First-principles data

Crystal	Symmetry	System	Theory	Remark	Result
C12H12BIN8Pb	P-1	(010) surface, ending in I over N, from the bulk band edges	r2SCAN+rVV10	-	ionisation energy 6.07 eV
Mo	Im-3m, #229	dilute Ca impurity	r2SCAN	it replaces Mo	impurity solution energy relative to its pure element 2.74 eV; heat of solution ΔH_sol at the solubility limit 2.74 eV; ΔV on adding the solute 5.6 Å³ per solute atom; maximum binding energy between the solute and a neighbouring vacancy 0.62 eV